Computed values

Formula, Space group, Method, Volume per atom [Å3/atom]
LaZrCo2Ge2, P-3m1, SevenNet-0 (machine-learned potential), 18